Ba4AlNbO8 (Cmmm) / DFT-r2SCAN / compression modulus: 110 GPa
Sr2Rh5Zn5 (Pmmm) / DFT-r2SCAN / compression modulus: 115 GPa
La2IrTe (R3m) / r²SCAN+rVV10 / compression modulus: 68 GPa
Hf2Co3CuAl2 (P3m1) / DFT-r2SCAN / compression modulus: 143 GPa
MnCu8 (I4/mmm) / DFT-r2SCAN / compression modulus: 151 GPa
Cr4GaAlC2 (P-6m2) / DFT-r2SCAN / compression modulus: 166 GPa
Ca6Sn2NS (Fm-3m) / r²SCAN+rVV10 / compression modulus: 51 GPa
SrBi2O3(TeO3) (R3) / DFT-r2SCAN / compression modulus: 31 GPa
V4CP2 (P-62m) / DFT-r2SCAN / compression modulus: 221 GPa
LaMg4Pt (Pmma) / DFT-r2SCAN / compression modulus: 52 GPa
Gd3WO6(BO3) (P63) / DFT-r2SCAN / compression modulus: 134 GPa
MgZnSn (P63mc) / DFT-r2SCAN / compression modulus: 56 GPa
Sr3Pt4Zn7 (C2/m) / DFT-r2SCAN / compression modulus: 71 GPa
CaMnTeO6 (P312) / r²SCAN+U / compression modulus: 116 GPa
Ru3AlSi2 (P4/mmm) / DFT-r2SCAN / compression modulus: 259 GPa
CuIrS2 (R-3m) / DFT-r2SCAN / compression modulus: 123 GPa